According to RPBE, GaOSr3 (121) [#74] (remark: on (121), next to Ga and Sr) has a RPBE energy barrier for dissociative chemisorption of N2(g) of 0.93 eV, a RPBE transition-state energy for N2 dissociation of 0.93 eV and a RPBE energy of N2 fragments coadsorbed on neighboring sites of -0.95 eV.
At the r²SCAN level, BFe4Pd5 [#1] shows a formation energy of 0.0 eV atom⁻¹.
At the HSE06 level, Gd4La2O9 [#12] shows a calculated bandgap energy of 4.9 eV.
At the r2SCAN+rVV10 level, Bi2In3O4F7 [Aem2] shows a formation energy of -2.3 eV atom⁻¹.
At the r²SCAN level, AlCTa2 MAX phase shows a volume of 14 Å³/atom.
According to r2SCAN, against HSE06's band edges, H in an interstitial position in AlInO3 [#194] has a donor level below the CBM of 0.41 eV, an acceptor ionization energy ΔEA from the valence band edge of 3.64 eV, a depth of the deepest CTL from the closest band edge of 0.41 eV and a ΔE_form(H_i, q = +1, EF = E_VBM) for a H2 gas reservoir of -1.36 eV.
According to HSE06, quadruple perovskite strontium copper titanate has a volume of 10 Å³/atom.
According to r²SCAN, La4SiTe3 [#65] has a shear modulus of elasticity of 31 GPa and a Young's modulus E of 78 GPa.
According to r²SCAN, AlGaIn2Sb4 (110) [#82] has a surface energy of 0.5 J/m2.
At the HSE06 level, Ag2CdGeS4 [Pna21] shows a volume of 23 Å³/atom.
At the r2SCAN+rVV10 level, HgMg3Te4 [#121] shows a shear modulus of elasticity of 13 GPa and a Young's modulus E of 35 GPa.
At the r²SCAN level, Cu4GeNi (100) [#11] (no spin) shows a vacuum work function of 4.8 eV.